Within RPBE at r2SCAN's lattice, C replacing O complexed with Si replacing Zr (C<sub>O</sub>–Si<sub>Zr</sub>) in monoclinic ZrO<sub>2</sub> (charge state +4, 3-fold coordinated O site, C1 symmetry) is found to have a mean distance from C to 2 O neighbours (for the defect's C) of 1.285 Å and a mean distance from Si to 2 O neighbours (for the defect's Si) of 1.735 Å.